formula, symmetry, system, theory, remark, result
Co2HfSi2, I4/mmm, -, AM05, -, density of states within about 0.4 eV of the Fermi level 0.564 states/eV per atom
monoclinic Ca₂LaCu₄Ga₂, C2/m, "V_{Ca}×, 27 atoms/cell", r²SCAN+rVV10, -, density of states within about 0.4 eV of the Fermi level 0.536 states/eV per atom
Co6PtNi2Al3, P-1, "Fe substituting for Ni, 1 in 4", HSE06, -, density of states within about 0.4 eV of the Fermi level 0.279 states/eV per atom; spin polarisation near the Fermi level -10.81 %; net spin moment of the cell 26.15 μB; largest spin moment on one atom 3.268 μB
triclinic HfVPd₃Te₁₀, P1, -, LDA, -, density of states within about 0.4 eV of the Fermi level 0.507 states/eV per atom; spin polarisation near the Fermi level 14.58 %; largest spin moment on one atom 0.769 μB
tetragonal CeRuSiH, P4/nmm, "V_{Ce}×, 32 atoms/cell", PBEsol, -, density of states within about 0.4 eV of the Fermi level 1.725 states/eV per atom; spin polarisation near the Fermi level 23.52 %; net spin moment of the cell 2.245 μB; largest spin moment on one atom 0.373 μB
triclinic SrPt₅Sb, P1̄, -, r²SCAN-L, -, density of states within about 0.4 eV of the Fermi level 0.642 states/eV per atom
NbWS₂Te₂, -, "Se_{S} (next to 2 Nb and 1 W) in a sheet, substitution level 1/12", BEEF-vdW, "doubtful: the cells may differ in a second way, such as a distortion that only some of them made, so their differences needn't come from the stated change", density of states within about 0.4 eV of the Fermi level 0.528 states/eV per atom
LiIrBi2O6, R3, "Pb substituting for Bi (site 1 of 2), 1 in 8", r²SCAN+rVV10+SOC, -, density of states within about 0.4 eV of the Fermi level 0.359 states/eV per atom